First-principles data

crystal	symmetry	case	functional	remark	result
clean beta-phase Ga$_{2}$O$_{3}$(010) substrate after SF$_{6}$ adsorption	-	adsorbed without dissociation, 0.73/nm²	RPBE-D3//r2SCAN+rVV10	not checked against measurements; the surface is metastable, as it has a lower form	E$_{ad}$ (negative values indicate attraction to the surface) -0.17 eV
polar orthorhombic HfO$_{2}$ (space group Pca2_1) with 3.12% of the cations replaced by In and 3.12% by Nb	-	fully relaxed at zero stress, one Hf$_{30}$InNbO$_{64}$ special quasirandom structure, uniform switching path that exchanges the polar and spacer layers	PBEsol	not checked against measurements	switching barrier E$_{b}$ 80.1 meV per formula unit; energy of the polarization-reversed state with respect to the starting state, for a fixed dopant arrangement -0.1 meV per formula unit; spontaneous polarisation along c, taken as half the switched charge 54.3 μC/cm2
neutral Co atom interacting with a neutral Pb atom in vacuum	-	lowest state found, referenced to the free atoms	scalar-relativistic MP2	not checked against measurements; lacks spin-orbit coupling, which matters here; far from CCSD(T), as second order isn't enough	interaction energy at a separation of 1.4 Å 27.65 eV; interaction energy at a separation of 1.5 Å 15.38 eV; interaction energy at a separation of 1.6 Å 8.720 eV
the gas-phase dissociative ionization e⁻ + SiF2(OEt) → SiF(OEt) + F⁺ + 2 e⁻	-	-	CCSD(T)//ωB97X-D3(BJ)	not checked against measurements	thermochemical reaction threshold ΔE(0 K) 21.81 eV
wurtzite Al0.67Sc0.33N with Mg on 4.17% of the cation sites and Si on 4.17% of the cation sites	-	stress-free, one quasi-random Al28Sc16Si2Mg2N48 cell, single domain	r2SCAN+rVV10	not checked against measurements	second-order elastic constant C11 305 GPa; second-order elastic constant C12 147 GPa; second-order elastic constant C13 133 GPa; second-order elastic constant C33 204 GPa; second-order elastic constant C44 99 GPa
H$_{2}$ adsorbed on δ-Ni$_{2}$Si(100) (b < a < c setting) with Ni termination	-	-	detailed balance with unit sticking on r2SCAN+rVV10//rev-vdW-DF2	the same calculation in rev-vdW-DF2 missed its lab check on binding energies	log10(k$_{des}$/s⁻¹) at 200 °C 7.4; log10(k$_{des}$/s⁻¹) at 300 °C 8.6; log10(k$_{des}$/s⁻¹) at 400 °C 9.5
Ti–O bond cleavage in TiF$_{3}$-OTi(OH)$_{3}$ (a cluster model of TiO$_{2}$) by HF in aqueous solution	-	explicit solvation by 3 further H2O, 1 mol dm⁻³ etchant, mechanism in which the metal first coordinates the new ligand	ωB97M-V/C-PCM//B3LYP-D4	this method missed its lab check; the change with temperature is unreliable; rough, as its top isn't a saddle; the metal has fewer neighbors than in many solids, so may react far more easily than its film; the metal may hold too few waters; ωB97M-V's barriers on metals are below measured ones; forms with a further bridge, which can be much lower, were left out	log10 of the reaction rate per bond in 1/s from the Eyring equation at 80 °C with 1 M etchant 2.3
gas-phase EI fragmentation pathway CrO$_{3}$ + e⁻ → CrO$_{2}$ + O⁺ + 2e⁻	-	-	PBE0-D3(BJ)//ωB97X-D3(BJ)	not checked against measurements; the double hybrid and the other functionals disagree	thermochemical reaction threshold ΔE(0 K) 17.79 eV
zinc adatom on the (0001) surface of cobalt	-	-	RPBE//rev-vdW-DF2	the same calculation in rev-vdW-DF2 missed its lab check	adsorption energy, with more negative values meaning stronger binding -0.95 eV; formation energy referenced to solid Zn -0.22 eV
hydroxylated (-111) face of monoclinic-phase ZrO$_{2}$ bearing 4.5 bridging OH groups per square nanometer	-	surface Zr atom (bonded to 6 O; 1.4 Å below the adsorbate-free surface's top heavy atom) beside intact adsorbed SiMe3(NMe2), adsorbate coverage of 0.75 per nm²	HSE06 ΔSCF on r2SCAN+rVV10 geometries	its lab check passed, but had no case like this; its calibration, in a metal, may not carry over; a bond of the surface opens; less sure for a transition metal in a compound	E$_{B}$(Zr 3d5/2) (adsorbate-free surface E$_{vac}$ = 0, calibrated to one experimental line) 186.44 eV
H-covered AlN(0001)	-	reaction CH3(g) + H* → CH4(g) (abstraction by a radical) at a surface Al atom, H on three top atoms in four, 1.00 nm² cell	transition-state theory on RPBE//r2SCAN+rVV10	r2SCAN+rVV10 missed its lab check on barriers	common logarithm of the barrier-crossing frequency per free site, in s⁻¹, from the gas at 1 Torr and 1100 °C 3.4; common logarithm of the barrier-crossing frequency per free site, in s⁻¹, from the gas at 1 Torr and 1350 °C 3.4; common logarithm of the barrier-crossing frequency per free site, in s⁻¹, from the gas at 1 Torr and 1600 °C 3.4; lg(k/s⁻¹), adsorbed state → TS, at 1100 °C 11.3; lg(k/s⁻¹), adsorbed state → TS, at 1350 °C 11.5
gaseous GaMe2Ph	-	name: dimethyl(phenyl)gallium	ωB97X-D3(BJ)	-	Hirshfeld partial charge on gallium 0.51 e; Hirshfeld charge on each CH3 ligand -0.17 e; Hirshfeld charge on the phenyl ligand -0.18 e
Ta	Im-3m	free-standing 1.17 nm thick (110) film, 5 atomic layers, with 6.5 N atoms/nm² adsorbed in an ordered layer on the top face, 300 K, current along [1-1-1]	r2SCAN	not checked against measurements	width-normalised Sharvin conductance G$_{Sh}$/W 14.7 G₀/nm; ballistic conductance per unit cross-sectional area 0.971 ×10¹⁵ S/m²; ballistic conductance per area normalized to the bulk value 0.570; conductivity normalised by its bulk value at the same constant τ 0.337; ballistic conductance normalized to the clean-film value in the same crystallographic direction 0.790
yttrium aluminum garnet (Y$_{3}$Al$_{5}$O$_{12}$)	-	Ge$_{\mathrm{Al}}$ defect, at the 24d position, 4 × O at ⟨d⟩ = 1.77 Å	HSE06	-	nearest-neighbour Ge–O distance, charge state +1 1.75 Å; Ge dopant offset from the lattice site at q = +1 0.00 Å; nearest-neighbour Ge–O distance, charge state -1 1.98 Å; Ge dopant offset from the lattice site at q = -1 0.31 Å
S substituting for Co at the coincidence interface of B20 CoSi(001) with Ru(0001)	-	one solute atom per 0.96 nm², matched at 5:15 surface cells, rotated by 11.6°, Ru strained by 2.5% and -1.4%	r2SCAN	not checked against measurements; an idealized interface, with no sites tried inside the Ru; the host has moments that may be an artifact; the interface was relaxed in a higher electronic state; the conductor would break within itself first	E$_{seg}$,FS (substitutional site in bulk CoSi, solute on the CoSi fracture surface, negative if favourable) -5.51 eV
Ru(0001) (clean surface)	-	reaction HfCl4 → HfCl3* + Cl* at a full inhibitor layer of diethyl sulfide (bound by Et2S → C2H5S* + C2H5*; 2.5 per nm²), less one molecule per cell,, slab cell with a surface area of 1.57 nm²	rev-vdW-DF2//r2SCAN+rVV10	not checked against measurements; an unconfirmed saddle	transition-state level, with the zero of energy at the separated reactants -2.17 eV; surface reaction barrier starting from the adsorbed state 0.27 eV; E$_{TS}$(inhibited) − E$_{TS}$(uninhibited), each at its best site 0.15 eV